First-principles data

BiSbSe2Te (P21/m), two-dimensional structure, 1 layer by HSE06+D3 -> electron affinity 4.60 eV
Rb2AgNbS4 (010) surface (Fddd), 6.8 Å film by PBEsol -> electron affinity 2.70 eV
KLiS, (100)-oriented film, about 13 Å thick by HISS+SOC -> electron affinity 1.19 eV
Mg2Zn3S4Se (I-4m2), (100) surface, 7.8 Å film by optPBE-vdW -> electron affinity 3.79 eV
LaBrI2 (110) surface (P21/m), 11.6 Å film by PBEsol -> electron affinity 3.97 eV
Cd5Se2Te3 (Imm2), (100) surface, 9.0 Å film by PBEsol -> electron affinity 4.05 eV
PbCdOCl2 (010) surface (P21/c), 18.1 Å film by r2SCAN -> electron affinity 3.41 eV
AgBi2O3F (010) surface (P21/m), 8.9 Å film by LDA -> electron affinity 3.43 eV
ordered AlAs0.6Sb0.4 (010) surface (Cm), 8.3 Å film by MS0 -> electron affinity 4.10 eV
Cs2LiIrBr6 (11-20) surface (P-3m1), 11.2 Å film by LDA -> electron affinity 3.92 eV
Na4GaI5 (C2/m), (100) surface, 19.7 Å film by LDA -> electron affinity 2.56 eV
Ca2SnTe3 (11-20) surface (P-3m1), 13.4 Å film by HISS -> electron affinity 2.87 eV
Mg3SSe2 (010) surface (Cc), 6.2 Å film by LDA -> electron affinity 3.55 eV
Nb2Sn3S6Se4 (Cm), two-dimensional structure, 1 layer by MS2 -> electron affinity 5.50 eV
InBiTe2 (11-20) surface (R3m), 8.8 Å film by r2SCAN+SOC -> electron affinity 4.07 eV
IrSbS (Pca21), (100) surface, 12.1 Å film by HISS -> electron affinity 4.45 eV